First-principles data

compound & case & theory & remark & log10 of the uptake rate on Ru(0001) over that on H-terminated cristobalite (150 °C) & log10 of the uptake rate on Ru(0001) over that on H-terminated cristobalite (250 °C) & log10 of the uptake rate on Ru(0001) over that on H-terminated cristobalite (350 °C) \\
\hline
bare Ru(0001) versus α-cristobalite SiO2(101) with 4.9 Si-H per nm² & initial uptake of tricarbonyl(trimethylenemethane)ruthenium after the inhibitor (dimethylamino)trimethylsilane (100 Pa; a full layer wherever it stays), precursor at 10 Pa & transition-state theory on r2SCAN+rVV10 (no better than guessing on published processes) & this method missed its lab check on sticking probabilities; first steps on ideal surfaces, not a film's selectivity; this approach missed its lab check on selectivity; uptake on H-terminated cristobalite may be too high; uptake on Ru(0001) is rough & 7.0 & 5.2 & 4.0 \\